When CsEuTe2 in P63/mmc (+2.4% uniaxial strain along [0001]) is calculated with v2-sregTM, the total magnetic moment per atom is 1.52 μB/atom.